First-principles data

Calculations on a Ga dangling bond (back-bonds to two As and one O) near Al2O3 on In0.5Ga0.5As(001) with a cation-terminated surface (0.5 Å into the In0.5Ga0.5As from interface 2, the lower cation-terminated (001) face of In0.5Ga0.5As against Al2O3, total charge +1, reaction: Ga-H → bare Ga + H in a nearby bond) with HISS (remark: one path at one site in one model; the bonds that change differ from those named; an end point may not be fully relaxed; the products have a lower arrangement; not checked against measurements) yield an energy of the final state relative to the neutral passivated site alone and a hole at the valence edge of In0.5Ga0.5As of 0.79 eV.